Crystal; System; Method; Remark; (0/-1) transition level above the valence band maximum under -2% biaxial (001) in-plane strain, for the lowest-energy orientation [eV]; (0/-1) transition level above the valence band maximum under +2% biaxial (001) in-plane strain, for the lowest-energy orientation [eV]
Si; complex of Pt on a lattice site and the Li interstitial, in its lowest form at each charge; hybrid DFT (HSE06); "the spin is unsure; a charge isn't stable at this strain"; 0.913; 0.879